DFT results

## VPd (No. 51), +0.75% uniaxial strain along [100]
r2SCAN results
density of states within about 0.2 eV of the Fermi energy: 1.200 states/eV per atom
mean magnitude of the group velocity on the Fermi surface: 2.893 10⁵ m/s
strain energy: 0.714 meV/atom
uniaxial stress (tension positive): 1.903 GPa

## MgCdSn2P2As2 (P1)
r2SCAN results
calculated E_gap: 0.9 eV

## Ni3PdIn8 (No. 221)
MACE-MPA-0 (machine-learned potential) results
bulk modulus B: 69 GPa

## ZrAuCuZn (No. 216)
HSEsol results
calculated E_gap: 0.0 eV

## SrGaTlS4 (P4/nbm)
MACE-MPA-0 (machine-learned potential) results
Voigt–Reuss–Hill shear modulus: 15.99 GPa
Hill-averaged Young's modulus: 40.75 GPa
single-crystal elastic constant C11: 45.31 GPa
single-crystal elastic constant C12: 21.64 GPa
single-crystal elastic constant C13: 12.44 GPa
single-crystal elastic constant C33: 94.71 GPa

## ZnZr (P-3m1)
r2SCAN results
ρλ perpendicular to the c-axis: 10.62 10⁻¹⁶ Ω m²
ρ × λ parallel to the c axis: 23.04 10⁻¹⁶ Ω m²

## Si4C3Ge (No. 215), at 1.5 GPa
r2SCAN results
density of states within about 0.2 eV of the Fermi energy: 0.115 states/eV per atom

## K2Mg2PSb (No. 99)
PET-OMat-S (machine-learned potential) results
single-crystal elastic constant C44: 12.89 GPa
polycrystalline Poisson's ratio ν (Hill average): 0.219
polycrystalline P-wave velocity: 4.176 km/s
transverse elastic wave velocity in the polycrystal: 2.505 km/s
θ_D from the mean sound velocity: 268.6 K

## Pd3AgCu2 (No. 164)
WC results
calculated E_gap: 0.0 eV

## V5Ru (No. 65), +1.5% biaxial strain in the (100) plane, other dimensions held
PET-OMAD-S (machine-learned potential) results
lowest zone-centre optic mode frequency (negative when imaginary): 201.6 cm-1

## KIrS2 (No. 160)
PET-OMAD-S+D3(BJ) (machine-learned potential) results
bulk modulus B: 83 GPa

## Ga2AlAsSb2 (I-4m2)
r2SCAN results
mean atomic volume: 22 A^3/atom

## GaAl2PAs2 (No. 156)
HLE16 results
calculated E_gap: 1.8 eV

## tetragonal PtS, +2% uniaxial strain along [100], other dimensions held
PET-OMat-S (machine-learned potential) results
strain energy: 4.092 meV/atom
uniaxial stress (tension positive): 3.491 GPa

## In3Ga2P3As2 (No. 44), +2% biaxial strain in the (001) plane, other dimensions held
MACE-MPA-0+D3(BJ) (machine-learned potential) results
strain energy: 8.728 meV/atom
⟨σ_∥⟩ (tension positive): 2.693 GPa

## RhAl3 (No. 223)
HSE06 results
calculated E_gap: 0.0 eV